Simulation summary

- the reaction Ru(cymene)(chd)* + O* → Ru(chd)* + cyclo[C(CH(CH3)2)CHCHC(CH3)(O)CHCH]* on Ru(10-15), chd: 1,3-cyclohexadiene, cymene: p-cymene: r²SCAN+rVV10//rev-vdW-DF2 (remark: this method puts whole depositions too far uphill) reaction energy with each species adsorbed separately 0.75 eV
- Mo(110) (clean surface), reaction MoCl5 → MoCl4* + Cl* at a full inhibitor layer of butylphosphonic acid (bound by BuPO3H2 → PC4H10O3* + ½ H2; 5.9 per nm²), less one molecule per cell,, 1.54 nm² supercell: r²SCAN+rVV10 (remark: not checked against measurements; a product has no bond to the surface, and might desorb; the inhibitors move aside, over an unknown barrier; the reference layer relaxed to a lower form) E(adsorbed products) − E(separated reactants) -2.17 eV